Computed values

formula & symmetry & case & functional & volume [Å^3/atom] \\
\hline
HfZr2Ti2N5 & R3m & - & DFT-PBEsol & 10.7 \\
ordered NaTa$_{0.5}$Nb$_{0.5}$O$_{3}$ & #25 & at a pressure of 3 GPa & SevenNet-0 (machine-learned potential) & 12.6 \\
ordered Si$_{1.5}$Ge$_{0.5}$C & #119 & - & revPBE & 13.7 \\
Al$_{2}$HfO$_{6}$Sr & #121 & - & DFT-PBEsol & 10.1 \\